Calculated properties

When ferroelectric t-PbZr0.5Ti0.5O3(001) (P4mm) between (001)-oriented platinum plates with no voltage across them (16 cation planes thick, ending in (Zr,Ti)O2 below and PbO above, ordered alloy, fcc Pt strained to fit the film, abrupt single-domain model, polarized away from the top interface, at the interface that the polarization points toward) is calculated with r2SCAN+rVV10 (remark: not checked against measurements), the density of atomic contacts across the interface between film-side O and electrode-side Pt is 3.1 per nm², the minimum distance between O in the film and Pt in the electrode is 2.20 angstrom, the mean interfacial bond length between film O and electrode Pt is 2.20 angstrom, the density of atomic contacts across the interface between film-side Ti and electrode-side Pt is 12.6 per nm², the minimum distance between Ti in the film and Pt in the electrode is 2.86 angstrom and the mean interfacial bond length between film Ti and electrode Pt is 2.91 angstrom.